Task: estimate the r2SCAN+rVV10 result for O-covered 4H-SiC(11-20) (bare starting surface, 7.5 O nm⁻²) (in-plane supercell area: 1.07 nm2) (remark: a rebuilt layer, which a real surface needn't reach; this method missed its lab check on level shifts).
Answer: energy of the highest occupied electronic state in the slab's upper half, with the vacuum level at zero -5.60 eV and LUMO level of the upper half of the slab relative to vacuum -4.16 eV

Task: estimate the r2SCAN+rVV10 result for Ge(110), with one H on each top Ge atom, after adsorbing 4.4 H per nm² (1.36 nm² cell) (remark: a rebuilt layer, which a real surface needn't reach; this method missed its lab check on level shifts).
Answer: energy of the highest occupied electronic state in the slab's upper half, with the vacuum level at zero -4.49 eV and LUMO level of the upper half of the slab relative to vacuum -3.36 eV